DFT results

crystal  space group  system  theory  remark  result
YAl₃N₄  Cm  bismuth incorporated on the aluminum sublattice, atomically ordered alloy, substitution at the 2a Wyckoff site, 4 neighbouring N atoms, average site–N distance 1.96 Å  r²SCAN with HSE06 band edges  such peaks were too low in GaN  photoluminescence peak energy for radiative recombination of a conduction-band electron with the defect in charge state +1 1.59 eV
InAl₃P₄ (indium aluminum phosphide)  P4̄3m, no. 215  Cᵢ defect, ordered alloy  r²SCAN with HSE06 band edges  a lower state may be missing; a charge may not be stable; such peaks were too low in GaN  emission peak energy for radiative hole capture in charge state 0 1.26 eV
zinc-blende AlP  F-43m  interstitial Mn  r²SCAN with HSE06 band edges  a lower state may be missing; such peaks were too low in GaN  emission peak energy for radiative hole capture in charge state +1 1.18 eV
antiferroelectric lead zirconium oxide  -  Mnᵢ defect  r²SCAN with HSE06 band edges  a lower state may be missing; such peaks were too low in GaN  emission peak energy for radiative hole capture in charge state +2 1.94 eV
C-type scandium(III) oxide  -  Ru_{Sc} defect, lattice site of multiplicity 8 and Wyckoff letter a, bonded to 6 O, bond lengths averaging 2.12 Å  r²SCAN with HSE06 band edges  such peaks were too low in GaN  emission peak energy for radiative hole capture in charge state 0 2.09 eV
Zn₂SnO₄ (dizinc stannate)  P4₁22, no. 91  As_{O} defect, at the 8d position surrounded by 3 Zn and 1 Sn atoms at 2.04 Å on average  r²SCAN with HSE06 band edges  a lower state may be missing; such peaks were too low in GaN; this method missed its lab check on levels  emission peak energy for radiative hole capture in charge state -1 2.33 eV
Ga₃AlP₄ (gallium aluminum phosphide)  P4̄3m, no. 215  K_{Ga} defect, ordered alloy  r²SCAN with HSE06 band edges  such peaks were too low in GaN  emission peak energy for radiative hole capture in charge state -2 1.09 eV
GaAl7N8  Cm  interstitial Cl, an ordered alloy  r²SCAN with HSE06 band edges  a lower state may be missing; not converged with the cell's size; such peaks were too low in GaN  emission peak energy for radiative hole capture in charge state -1 2.13 eV
InAlP₂ (indium aluminum phosphide)  P4̄m2, no. 115  Hf_{Al} defect  r²SCAN with HSE06 band edges + a polaron self-interaction correction  such peaks were too low in GaN; this method missed its lab check on levels  emission peak energy for radiative hole capture in charge state 0 1.53 eV
rhombohedral LaAlO3  R-3c  Gd on Al's site  r²SCAN with HSE06 band edges + a polaron self-interaction correction  such peaks were too low in GaN  photoluminescence peak energy for radiative recombination of a conduction-band electron with the defect in charge state +1 3.29 eV
Si2CN4  Aea2  Rh on C's site  r²SCAN with HSE06 band edges  such peaks were too low in GaN  photoluminescence peak energy for radiative recombination of a conduction-band electron with the defect in charge state 0 1.79 eV
rhombohedral barium titanium oxide  R3m, no. 160  Pt_{Ba} defect  r²SCAN with HSE06 band edges  a charge may not be stable; such peaks were too low in GaN  photoluminescence peak energy for radiative recombination of a conduction-band electron with the defect in charge state +1 1.26 eV